Simulation summary

Ga2 Hf1 N2 V3 (space group P3m1, No. 156), neutral vanadium on the hafnium site, relative to the pure elements, supercell of 32 atoms; DFT-r2SCAN; E_f: 0.34 eV
S1 Se3 Sr6 Te2 (space group C2/m, No. 12); DFT-r2SCAN; formation energy per atom: -2.25 eV atom⁻¹
rhombohedral BaTiO3 (space group R3m), Co substituting for Ti, 1 in 9; DFT-HSE06; calculated ε(lowest unoccupied) − ε(highest occupied): 1.999 eV; total magnetic moment per cell: 5 Bohr magnetons; largest on-site spin moment: 3.236 Bohr magnetons
Pt2 S3 Se5 V2 (space group Cm, No. 8), point defect Te_S (site 2 of 3), 1 of 6 replaced; rVV10 (remark: doubtful: it relaxed to a cell whose proportions differ from the given one's by over 8%); DOS within ~0.4 eV of E_F: 0.474 states/eV per atom; spin polarization around the Fermi energy: 50.99 %; total magnetic moment per cell: 3.793 Bohr magnetons; largest on-site spin moment: 1.040 Bohr magnetons
Cd1 Te4 Zn3 (space group Pmm2, No. 25), neutral point defect V_Zn (site 1 of 2), relative to the pure elements, supercell of 32 atoms; DFT-HSE06 (remark: doubtful: it includes the strain energy of another functional's geometry); E_f: 3.28 eV
delta-AuSn (space group P63/mmc, No. 194), point defect Ru_Au, 1 of 16 replaced; HISS; DOS within ~0.4 eV of E_F: 0.281 states/eV per atom
Ag3 As1 O4 (space group P-43n, No. 218), point defect Sc_As, 1 of 4 replaced; DFT-r2SCAN; ΔE_sub: -2.37 eV
Ti4N (space group Pm-3m), neutral N vacancy, 35-atom cell, N-rich; DFT-r2SCAN; E_f: 4.51 eV
O8 Ti2 V1 W1 (space group Cmmm, No. 65), neutral point defect W_Ti, 24 atoms per supercell; mBEEF (remark: not the ground state); DOS within ~0.4 eV of E_F: 0.338 states/eV per atom; spin polarization around the Fermi energy: 58.35 %; total magnetic moment per cell: 7.996 Bohr magnetons; largest on-site spin moment: 2.279 Bohr magnetons
Au1 Pd2 Zn1 (space group P4/mmm, No. 123); DFT-HSE06; DOS within ~0.4 eV of E_F: 0.201 states/eV per atom
Be3 Se1 Te5 Zn3 (space group P3m1, No. 156), point defect I_Te (site 5 of 5), 1 of 15 replaced; DFT-HSE06 (remark: doubtful); total magnetic moment per cell: 0.500 Bohr magnetons; largest on-site spin moment: 0.031 Bohr magnetons
Ge1 Rh1 Zr4 (space group I422, No. 97), point defect Sn_Ge, 1 of 4 replaced; DFT-HSE06; ΔE_sub: 1.10 eV
Fe4 Hf5 Ta1 (space group P4/mmm, No. 123), (110) surface plane, film thickness 8.8 Å; DFT-r2SCAN; surface energy σ: 2.41 J/m²
MgZrCo4 (space group F-43m), Sn substituting for Mg, 1 in 4; DFT-r2SCAN; DOS within ~0.4 eV of E_F: 0.895 states/eV per atom; spin polarization around the Fermi energy: -48.40 %; largest on-site spin moment: 1.657 Bohr magnetons
Ba1 Pd1 Si1 (space group P213, No. 198), (001) surface plane, film thickness 13.3 Å; DFT-PBEsol; DOS within ~0.2 eV of E_F: 0.494 states/eV per atom
MgCdO2 (space group Pmmn), (100) surface, 9.4 Å film; DFT-r2SCAN; surface energy σ: 1.78 J/m²
Au1 Co1 O2 (space group R-3m, No. 166); DFT-PBEsol; formation energy per atom: -0.78 eV atom⁻¹
Bi2 S1 Se1 Te1 (space group P21/m, No. 11); r2SCAN+D3(BJ); hole conductivity effective mass (directional harmonic mean): 0.222 m₀
SrCaNF (space group R3m), (11-20) surface, 10.8 Å film; DFT-HSE06; calculated smallest direct gap: 1.614 eV
Au3 Cu2 In3 Pd1 (space group P-62m, No. 189); DFT-PBEsol; DOS within ~0.2 eV of E_F: 0.357 states/eV per atom
Co5 Ir2 (space group R-3m, No. 166); DFT-PBEsol; formation energy per atom: 0.09 eV atom⁻¹
Mg5 Pt3 (space group I4/mcm, No. 140), (101) surface plane, film thickness 7.0 Å; DFT-r2SCAN; calculated energy band gap: 0.00 eV
Pb5S2Se3 (space group Immm); DFT-r2SCAN (remark: doubtful); CBM effective mass: 0.16 m₀
GdCuIn (space group P-62m), (10-10) surface, 19.2 Å film; MACE-MPA-0 (machine-learned potential); surface energy σ: 1.14 J/m²
Ba2 Ca1 S3 (space group Immm, No. 71), (100) surface plane, film thickness 8.6 Å; DFT-HSE06; calculated smallest direct gap: 3.128 eV
Bi2 Pd1 Y6 (space group P31m, No. 157), neutral point defect V_Bi, 27 atoms per supercell; DFT-PBEsol; DOS within ~0.4 eV of E_F: 1.302 states/eV per atom
Mn1 Sc1 Si1 (space group P4/nmm, No. 129); HISS; calculated energy band gap: 0.00 eV
Sc2ZrPd3 (space group P4/mmm), (110) surface, 6.8 Å film; DFT-r2SCAN; average nearest-neighbor distance: 2.756 angstrom; film thickness (nucleus to nucleus): 4.806 angstrom; minimum interatomic distance: 2.666 angstrom
elpasolite-type Cs2NaAlF6, (110) surface plane, film thickness 12.1 Å; DFT-PBEsol; IP: 7.11 eV
La3 N6 Ta2 (space group I4/mmm, No. 139); DFT-r2SCAN; DOS within ~0.4 eV of E_F: 0.199 states/eV per atom
Hf3 Pt2 Se10 (space group C2/m, No. 12), sheet, 1-layer slab; vdW-DF-C09; hole conductivity effective mass (directional harmonic mean): 0.428 m₀
Al1 As4 Ga4 Sb1 (space group R3m, No. 160), (11-20) surface plane, film thickness 6.1 Å; DFT-PBEsol; IP: 5.00 eV